r2SCAN+rVV10 run on SrSbSeF [P21/m, monoclinic] finished: crystal density = 5.33 g/cm^3, formation energy ΔEcp relative to the most competing phases = 17 meV atom⁻¹, cohesive energy (E_coh) = 4.31 eV/atom, DOS(EF) = 0.00 per eV per atom
r²SCAN run on BaTl7Pb [I4mm] finished: crystal density = 10.06 g/cm^3, formation energy ΔEcp relative to the most competing phases = 85 meV atom⁻¹, cohesive energy (E_coh) = 2.27 eV/atom, DOS(EF) = 0.61 per eV per atom
r²SCAN run on MgB2C2 [P-3m1, trigonal] finished: crystal density = 3.15 g/cm^3, formation energy ΔEcp relative to the most competing phases = 209 meV atom⁻¹, cohesive energy (E_coh) = 5.88 eV/atom
vdW-DF-cx run on GaSi6SCl [P3m1, trigonal] finished: crystal density = 2.57 g/cm^3
r²SCAN run on AgScS2 [Fd-3m, cubic] finished: crystal density = 4.64 g/cm^3, formation energy ΔEcp relative to the most competing phases = 34 meV atom⁻¹
r²SCAN run on Rh2Sb [Pnma, orthorhombic] finished: crystal density = 11.28 g/cm^3, cohesive energy (E_coh) = 4.85 eV/atom, DOS(EF) = 0.62 per eV per atom
r²SCAN run on SrMgHgP2 [P21/m, monoclinic] finished: crystal density = 5.26 g/cm^3, cohesive energy (E_coh) = 2.97 eV/atom
r²SCAN run on Hg4In4Pb9 [I4/m, tetragonal] finished: crystal density = 10.67 g/cm^3, cohesive energy (E_coh) = 2.15 eV/atom, DOS(EF) = 0.457 per eV per atom
r²SCAN run on K2NaCuF6 elpasolite finished: crystal density = 3.37 g/cm^3, formation energy ΔEcp relative to the most competing phases = -45 meV atom⁻¹, cohesive energy (E_coh) = 3.80 eV/atom
r2SCAN+rVV10 run on Sr2PtGaGe2 [P-6m2] finished: crystal density = 6.64 g/cm^3, cohesive energy (E_coh) = 4.31 eV/atom, DOS(EF) = 0.266 per eV per atom
r²SCAN run on Sr2CaAl3 [R-3m, rhombohedral] finished: crystal density = 2.89 g/cm^3, formation energy ΔEcp relative to the most competing phases = 160 meV atom⁻¹, cohesive energy (E_coh) = 2.85 eV/atom, DOS(EF) = 0.71 per eV per atom
r²SCAN run on KSrNbO4 [P4/nmm, tetragonal] finished: crystal density = 4.50 g/cm^3, formation energy ΔEcp relative to the most competing phases = 2 meV atom⁻¹, cohesive energy (E_coh) = 5.82 eV/atom
optB86b-vdW run on LuBr3 [R-3, rhombohedral] finished: crystal density = 5.29 g/cm^3 [measured: density 5.17 g/cm³ (given as specific gravity)]
vdW-DF3-opt2 run on KF5 [I4/mmm] finished: crystal density = 2.55 g/cm^3, formation energy ΔEcp relative to the most competing phases = 5 meV atom⁻¹
r²SCAN run on LiBa4Au2 [R-3m, rhombohedral] finished: crystal density = 4.76 g/cm^3, cohesive energy (E_coh) = 2.79 eV/atom
r²SCAN run on BaAc2PtO5 [P4/mbm] finished: crystal density = 9.45 g/cm^3, formation energy ΔEcp relative to the most competing phases = -27 meV atom⁻¹, cohesive energy (E_coh) = 6.06 eV/atom
r²SCAN run on ZnAl2As4 [P21, monoclinic] finished: crystal density = 4.29 g/cm^3, cohesive energy (E_coh) = 3.29 eV/atom
optB86b-vdW run on SbSBr [Pnma, orthorhombic] finished: crystal density = 4.86 g/cm^3 [measured: density 4.94 g/cm³ (298 K, X-ray)]
r²SCAN run on BaCaTi2O6 [Pmc21, orthorhombic] finished: crystal density = 5.01 g/cm^3, formation energy ΔEcp relative to the most competing phases = 32 meV atom⁻¹, cohesive energy (E_coh) = 6.45 eV/atom
r²SCAN run on MoSBr [F-43m] finished: crystal density = 5.49 g/cm^3, formation energy ΔEcp relative to the most competing phases = -24 meV atom⁻¹, cohesive energy (E_coh) = 4.23 eV/atom
GGA-PBEsol run on LaPdSi [P213, cubic] finished: crystal density = 6.91 g/cm^3, DOS(EF) = 0.56 per eV per atom
HSE06+D3 run on MoSe2 [C2/m, monoclinic] finished: crystal density = 7.34 g/cm^3, formation energy ΔEcp relative to the most competing phases = 142 meV atom⁻¹ [measured: MoSe2 (2H, P63/mmc): density 6.9 g/cm³]
r²SCAN run on Li2ZnAl [Fm-3m] finished: crystal density = 3.02 g/cm^3, formation energy ΔEcp relative to the most competing phases = 136 meV atom⁻¹, cohesive energy (E_coh) = 2.15 eV/atom, DOS(EF) = 0.26 per eV per atom
r2SCAN+rVV10 run on Ba2CaBr6 [P-62m, hexagonal] finished: crystal density = 4.78 g/cm^3